First-principles data

USbBi (#129); GGA-PBEsol; magnetization M 0.66 Bohr magnetons per atom
Al5Pd4Co (#123), (101) slab, slab thickness = 5.8 Å; HSE; magnetization M 0.14 Bohr magnetons per atom
Fe5Co4 (I4/mmm), (100) surface, 8.4 Å film; r²SCAN; magnetization M 2.45 Bohr magnetons per atom
Pt2CoW (#139), (100) slab, slab thickness = 5.7 Å; BEEF-vdW; magnetization M 0.47 Bohr magnetons per atom